Computed values

interphase-boundary diffusion of Zn along coincidence-matched Cu(111)/N-terminated WC-prototype TaN(0001) (coincidence-site match of 4:3 surface cells, θ = 30°, TaN strain -0.6%, -0.6%) was studied in r2SCAN (remark: this method missed its lab check; an idealized interface), where its segregation energy from its most stable site in bulk Cu (negative if bound) equals -0.05 eV.
Cl diffusion along the Σ11 symmetric tilt grain boundary of fcc Cu with boundary plane (332) and tilt axis [1-10] was studied in PBEsol (remark: the same calculation in r2SCAN missed its lab check), where its segregation energy from its most stable site in bulk Cu (negative if bound) equals -0.84 eV.
Within PBEsol, S diffusion along the coincidence interface of Cu(111) with bcc Ta(110) (14:10 lattice match, 10.2° rotation, strains of 3.1% and -2.7% in Ta) (remark: the same calculation in r2SCAN missed its lab check; an idealized interface) is found to have a segregation energy from its most stable site in bulk Cu (negative if bound) of -1.48 eV.
Mn diffusion along the coincidence interface of Cu(001) with TiN(001) (coincidence-site match of 13:9 surface cells, θ = 33.7°, TiN strain 1.5%, 1.5%) was studied in r2SCAN (remark: this method missed its lab check; an idealized interface), where its segregation energy from its most stable site in bulk Cu (negative if bound) equals -0.49 eV.